First-principles data

crystal  symmetry  system  method  remark  sum of O atomic spin populations [electrons]  sum of Sr atomic spin populations [electrons]  sum of Tc atomic spin populations [electrons]  sum of Ti atomic spin populations [electrons]
tetragonal SrTiO3  I4/mcm  Tc on Ti's site, charge -1, spin 1, about C2h symmetry  PBEsol on HSE06 geometries  some of the distortion may be the host's own  0.50  0.01  1.37  0.12